First-principles data

According to DFT-PBEsol, Pt6SiGe3 [C2/m] (-0.8% uniaxial strain along [100]) has a density of states within about 0.2 eV of the Fermi level of 0.376 states/eV per atom, an energy relative to the unstrained cell of 0.419 meV/atom and a uniaxial stress, positive in tension of -1.107 GPa.

At the r2SCAN+rVV10 level, Nb2RuAg [P4/mmm] (on the lattice of Nb2RuNi) shows a density of states within about 0.2 eV of the Fermi level of 0.714 states/eV per atom and a mean Fermi velocity of 5.469 10⁵ m/s.

At the r2SCAN+D3(BJ) level, Zr2PbAsTe2 [P-4m2] shows a density of states within about 0.2 eV of the Fermi level of 0.353 states/eV per atom.

At the DFT (LDA) level, PdAu2Zn2 [R-3m] shows a density of states within about 0.2 eV of the Fermi level of 0.222 states/eV per atom.

According to LDA (VWN), ScLaInSn [F-43m] has a density of states within about 0.2 eV of the Fermi level of 1.049 states/eV per atom and a mean Fermi velocity of 3.167 10⁵ m/s.

At the hybrid DFT (HSE06) level, HfZrP2S2 [Imm2] (cell parameters taken from HfZrAs2S2) shows a density of states within about 0.2 eV of the Fermi level of 0.106 states/eV per atom.

At the hybrid DFT (HSE06) level, Zr4SnPN2 [P-6m2] shows a density of states within about 0.2 eV of the Fermi level of 0.267 states/eV per atom, a shear modulus (Hill average) of 94.68 GPa, a Young's modulus (Hill average) of 239.2 GPa, an elastic constant C11 of 267.0 GPa, an elastic constant C12 of 117.1 GPa and an elastic constant C13 of 110.8 GPa.

At the r2SCAN+D3(BJ)+SOC level, Pd3TeS3Se2 [Cm] (remark: doubtful: the average over energy may be far from the value at the Fermi level itself, and can even change the other way) shows a density of states within about 0.2 eV of the Fermi level of 0.378 states/eV per atom.

At the hybrid DFT (HSE06) level, LaYAuPd [F-43m] shows a density of states within about 0.2 eV of the Fermi level of 0.617 states/eV per atom and a mean Fermi velocity of 5.645 10⁵ m/s.

According to hybrid DFT (HSE06), Sc3Se2S2 [C2/m] has a density of states within about 0.2 eV of the Fermi level of 0.229 states/eV per atom, a shear modulus (Hill average) of 46.30 GPa, a Young's modulus (Hill average) of 112.5 GPa, a Poisson's ratio (Hill average) of 0.214, a longitudinal speed of sound in a polycrystal of 5.638 km/s and a transverse speed of sound in a polycrystal of 3.399 km/s.

At the rVV10 level, ZrTe2 [P6_3mc] (cell parameters taken from TiTe2) shows a density of states within about 0.2 eV of the Fermi level of 0.392 states/eV per atom.

According to DFT-PBEsol, BaZr2As2 [I4/mmm] has a density of states within about 0.2 eV of the Fermi level of 0.856 states/eV per atom, a shear modulus (Hill average) of 30.61 GPa, a Young's modulus (Hill average) of 76.46 GPa, an elastic constant C11 of 92.18 GPa, an elastic constant C12 of 48.65 GPa and an elastic constant C13 of 26.51 GPa.